Cs₂K₂LiInSn₃ in No. 1 by r2SCAN meta-GGA => E_form -0.34 eV/atom
MgC in No. 136 by r²SCAN+rVV10 => E_form 0.33 eV/atom
K₅Ba₄Ru₂Nb₈O₃₀ in No. 83 by r2SCAN meta-GGA => E_form -2.73 eV/atom
Ti5MoAl2 in I4/mmm by r2SCAN meta-GGA => E_form -0.28 eV/atom
TiSn₃O₅ in No. 14 by r²SCAN+rVV10 => E_form -2.04 eV/atom
Ag2HfTiO5 in Cmcm by r2SCAN meta-GGA => E_form -2.30 eV/atom
BiNbO₄ in No. 145 by r2SCAN meta-GGA => E_form -2.18 eV/atom
Sc2Si5Sb3 in Cm by r²SCAN+rVV10 => E_form -0.01 eV/atom
YP in F-43m by r²SCAN+rVV10 => E_form -1.27 eV/atom [experimental value: YP (NaCl type, Fm-3m): formation enthalpy -73.7 kcal/mol]
CuGa₂RhS₅ in No. 63 by r²SCAN+rVV10 => E_form -0.54 eV/atom
CoNi2Ge2 in C2/m by r2SCAN meta-GGA => E_form -0.07 eV/atom
SrSnGe₃ in No. 166 by r²SCAN+rVV10 => E_form -0.29 eV/atom
Cu₅FeO₄ in No. 2 by r²SCAN+U => E_form -0.80 eV/atom
Zn₃Fe₂Al₄Te₁₂ in No. 121 by HSE06+D3 => E_form -0.41 eV/atom
Co₂PdPtGe₂ in No. 11 by r2SCAN meta-GGA => E_form -0.19 eV/atom
Sn₃VO₅ in No. 59 by r2SCAN meta-GGA => E_form -1.79 eV/atom
BiInTe in P21/m, no spin by r²SCAN+rVV10 => E_form -0.25 eV/atom
Cr₃RuN in No. 221 by r2SCAN meta-GGA => E_form -0.15 eV/atom
TlMg2OsO6 in P1 by HSE06 hybrid DFT => E_form -1.59 eV/atom
Sr₂Nb₂O₅ in No. 63 by r2SCAN meta-GGA => E_form -2.88 eV/atom
BeB₁₂N₂ in No. 166 by r²SCAN+rVV10 => E_form -0.50 eV/atom
SmAgUO₅ in No. 2 by r²SCAN+rVV10 => E_form -2.92 eV/atom
BiRhRuO₆ in No. 99 by r²SCAN+rVV10 => E_form -0.95 eV/atom
ordered ZnZr₀.₅Ti₀.₅Te₃ in No. 31 by r²SCAN+rVV10 => E_form -0.73 eV/atom